cesium rubidium lutetium hydride (Cs₂RbLuH₆) in Fm-3m, gap: HSE06, wavelength: 589, thickness: 500 by r2SCAN with independent particles and HSE06's gap, at long wavelengths → index of refraction n(λ → ∞) at the independent-particle level 1.71, IPA birefringence Δn(0) in the static limit 0.000
calcium lanthanum aluminum oxide (CaLaAl₃O₇) in P2₁ by r2SCAN → bulk modulus B_0 119 GPa
Mg3Si2 in P4/mbm by r2SCAN → shear modulus μ 39 GPa, Young's modulus 98 GPa
silver copper gallium oxide (AgCu₂Ga₃O₆) in P-3m1 by HSE06 → E_f -1.38 eV per atom